Simulation summary

compound & system & method & remark & activation barrier from the separately adsorbed reactants [eV] \\
\hline
the reaction SiH4* + Cl* → SiH3* + HCl* on Si-terminated Mo5Si3(110) & - & optB88-vdW//rev-vdW-DF2 & the same calculation in rev-vdW-DF2 missed its lab check; only an estimate, as no saddle converged & 2.13 \\
reaction Ru(CH2CHCHCH2)(PhEt)* + O* → Ru(CH2CHCHCH)(PhEt)* + OH* on Ru(10-15) precovered with 5.9 O per nm² & 1.69 nm² cell, PhEt: ethylbenzene & optB88-vdW//rev-vdW-DF2 & the same calculation in rev-vdW-DF2 missed its lab check on clean surfaces' barriers; the layer rearranges into a higher form than its reference, and a lower one may exist; the search may have missed a lower arrangement of the layer & 1.28 \\
step ZrBr$_4$* + AlH$_3$* → AlH$_3$Br* + ZrBr$_3$* on ZrAl$_3$(110) (D0_23 structure, Al-terminated) & - & rev-vdW-DF2 & this method missed its lab check; the barrier may be too low, as DFT didn't follow the whole path; a much lower path may exist & 1.48 \\
the reaction Al(CH3CH(CH2)CH3)3Cl* + NiCl* → Al(CH3CH(CH2)CH3)2Cl* + Ni(CH3CH(CH2)CH3)Cl* on Al-terminated Ni2Al3(10-11) & - & optB88-vdW//rev-vdW-DF2 & the same calculation in rev-vdW-DF2 missed its lab check; the saddle is only one stage's, and another may be higher; DFT didn't follow the whole path; the saddle is mainly another motion than the bond's breaking & 0.71 \\
the reaction (Cp)* + O* → cyclo[CCHCHCHCH]* + OH* on Cu(111) & - & r2SCAN+rVV10//rev-vdW-DF2 & the same calculation in rev-vdW-DF2 missed its lab check & 1.18 \\
reaction IrCp(CO)2* + O* → IrCp(CO)* + CO2* on Ir(211) precovered with 7.7 O per nm² & A = 1.82 nm² & rev-vdW-DF2 & this method missed its lab check on clean surfaces' barriers; an adsorbed state may be short-lived; the barrier may be too low, as DFT didn't follow the whole path; DFT didn't follow the whole path & 1.83 \\
the reaction Ru(CH3CH(CH2)CH3)Cl(CO)3* + H* → RuCl(CO)3* + CH3CH(CH3)CH3* on Al/Ru-terminated RuAl(110) & - & r2SCAN+rVV10//rev-vdW-DF2 & the same calculation in rev-vdW-DF2 missed its lab check; a ligand is bound by another atom than usual; a much lower path may exist; the slab's lower magnetic state isn't used & 1.91 \\
the reaction Al(CH3)* + H* → Al* + CH4* on Al/Cu-terminated η2-CuAl(001) (axes b < c < a) & - & optB88-vdW//rev-vdW-DF2 & the same calculation in rev-vdW-DF2 missed its lab check; a lower minimum lies just before the saddle & 1.50 \\
Rh(CH$_2$CHCH$_2$)$_3$ + H → Rh(CH$_2$CHCH$_2$)$_2$ + CH$_3$CHCH$_2$ reaction with all species adsorbed on Rh(100) & - & optB88-vdW//rev-vdW-DF2 & the same calculation in rev-vdW-DF2 missed its lab check; a bond is so stretched that an adsorbate may be little more than its pieces; the saddle is only one stage's, and another may be higher; the barrier may be far too high, as the path may not begin at the reactant's lowest pose; the path may not begin at the reactant's pose; DFT didn't follow the whole path; the saddle is mainly another motion than the bond's breaking & 1.15 \\
surface reaction Mo(acac)2(ads) + H(ads) → Mo(acac)(ads) + Hacac(ads) on Mo(111) & Hacac: acetylacetone (enol), acac: acetylacetonate & r2SCAN+rVV10//rev-vdW-DF2 & the same calculation in rev-vdW-DF2 missed its lab check; a much lower path may exist; only an estimate, as no saddle converged & 4.36 \\
reaction WH2Cp2* + O* → WH2(cyclo[CCHCHCHCH])(Cp)* + OH* on W(110) & - & RPBE//rev-vdW-DF2 & an adsorbate's ring lies on the surface, and has nearly left its metal & 1.60 \\
reaction Co(iPr-amd)2* + H* → Co(iPr-amd)* + HiPr-amd* on Co/Si-terminated CoSi(100) precovered with 10.2 H per nm² & 1.56 nm² cell, HiPr-amd: N,N'-diisopropylacetamidine, iPr-amd: N,N'-diisopropylacetamidinate & optB88-vdW//rev-vdW-DF2 & the same calculation in rev-vdW-DF2 missed its lab check on clean surfaces' barriers; close to its periodic image, so may depend on the cell's size; the barrier may be far too high, as the path may not begin at the reactant's lowest pose & 1.63 \\
the reaction NiCl2* + H* → NiCl* + HCl* on Ni/Si-terminated NiSi(111) precovered with 2.6 H per nm² & 1.16 nm² cell & r2SCAN+rVV10//rev-vdW-DF2 & the same calculation in rev-vdW-DF2 missed its lab check on clean surfaces' barriers; the layer rearranges into a higher form than its reference, and a lower one may exist; it may split as it lands; the barrier may be too low, as DFT didn't follow the whole path & 1.36 \\
OC(O)CHC(O)O + O → OC(O)CC(O)O + OH reaction with all species adsorbed on Pt(111) & - & r2SCAN+rVV10//rev-vdW-DF2 & the same calculation in rev-vdW-DF2 missed its lab check & 1.70 \\
surface reaction HfI$_4$* + SiI$_3$* → HfI$_3$* + SiI$_4$* on an Si-terminated (210) slab of HfSi (axes b < c < a) & - & optB88-vdW//rev-vdW-DF2 & the same calculation in rev-vdW-DF2 missed its lab check; an adsorbate has partly split; close to its periodic image, so may depend on the cell's size; the barrier may be too low, as DFT didn't follow the whole path; a much lower path may exist & 1.36 \\
the reaction AlCl2* + CuCl* → AlCl3* + Cu* on Al/Cu-terminated θ-CuAl2(101) & - & r2SCAN+rVV10//rev-vdW-DF2 & the same calculation in rev-vdW-DF2 missed its lab check; only an estimate, as no saddle converged & 0.44 \\
reaction Ni(tmeda)Cl2* + Al(CH3)2* → Ni(tmeda)Cl* + Al(CH3)2Cl* on Ni(111) & tmeda: tetramethylethylenediamine & optB88-vdW//rev-vdW-DF2 & the same calculation in rev-vdW-DF2 missed its lab check; the path may rise further; only an estimate, as no saddle converged; the top lies below the separated reactants or products & -0.18 \\
the reaction Hf(N(CH3)2)3N* + H* → Hf(N(CH3)2)2N* + HN(CH3)2* on Hf/N-terminated HfN(100) & - & r2SCAN+rVV10//rev-vdW-DF2 & the same calculation in rev-vdW-DF2 missed its lab check; a much lower path may exist & 2.45 \\
the reaction Si3H8* + I* → SiH3SiH2SiH2* + HI* on Si-terminated hexagonal MoSi2(10-11) & - & rev-vdW-DF2 & this method missed its lab check; the surface itself rearranges; the barrier may be too low, as DFT didn't follow the whole path & 1.24 \\
reaction Si3H8* + F* → SiH3SiH2SiH2* + HF* on Si-terminated PtSi(011) (axes b < a < c) precovered with 5.1 F per nm² & A = 1.58 nm² & r2SCAN+rVV10//rev-vdW-DF2 & the same calculation in rev-vdW-DF2 missed its lab check on clean surfaces' barriers; it may split as it lands; the surface itself rearranges & 2.15 \\
the reaction Mo(NH2)Br3* + H* → Mo(NH2)Br2* + HBr* on Mo/N-terminated β-Mo2N(001) & - & r2SCAN+rVV10//rev-vdW-DF2 & the same calculation in rev-vdW-DF2 missed its lab check; may include the slab's own magnetism; the path's real top is probably higher; only an estimate, as no saddle converged & 2.80 \\
reaction Ni(acac)* + H* → Ni* + Hacac* on Al-terminated NiAl(100) & Hacac: acetylacetone (enol), acac: acetylacetonate & RPBE//rev-vdW-DF2 & the saddle is only one stage's, and another may be higher; DFT didn't follow the whole path; an earlier saddle may be higher & 1.96 \\
reaction H2* + Cl* → HCl* + H* on Si-terminated TaSi2(10-12) precovered with 9.2 Cl per nm² & A = 1.53 nm² & optB88-vdW//rev-vdW-DF2 & the same calculation in rev-vdW-DF2 missed its lab check on clean surfaces' barriers; the surface itself rearranges; the layer rearranges into a lower form than its reference; the layer rearranges into a higher form than its reference, and a lower one may exist; an adsorbed state may be short-lived; the layer has a lower arrangement that the search missed; may include a further rebuilding of the surface; the layer is metastable & 1.38 \\
CoH* + H* -> Co* + H$_2$* on cobalt(0001) & - & r2SCAN+rVV10//rev-vdW-DF2 & the same calculation in rev-vdW-DF2 missed its lab check; the saddle is only one stage's, and another may be higher; DFT didn't follow the whole path & 1.14 \\
the reaction RhF6* + H* → RhF5* + HF* on Si-terminated MnP-type RhSi(011) (axes b < a < c) precovered with 12.6 H per nm² & 1.58 nm² cell & rev-vdW-DF2 & this method missed its lab check on clean surfaces' barriers; it may split as it lands; the layer rearranges into a higher form than its reference, and a lower one may exist; only an estimate, as no saddle converged & 1.40 \\
Si$_2$H$_6$* + I* → SiH$_3$SiH$_2$* + HI* on NbSi$_2$(10$\bar{1}$2) (Si termination, precovered with 5.2 I per nm²) & A = 1.53 nm² & r2SCAN+rVV10//rev-vdW-DF2 & the same calculation in rev-vdW-DF2 missed its lab check on clean surfaces' barriers; the surface itself rearranges; an adsorbed state may be short-lived; the barrier may be too high, as the path starts above the reactants' lowest state; the layer rearranges into a higher form than its reference, and a lower one may exist & 3.49 \\
the reaction ScCp2Cl* + SiH3* → ScCp2* + SiH3Cl* on Sc/Si-terminated ScSi(010) (axes c < a < b) & - & optB88-vdW//rev-vdW-DF2 & the same calculation in rev-vdW-DF2 missed its lab check & 1.63 \\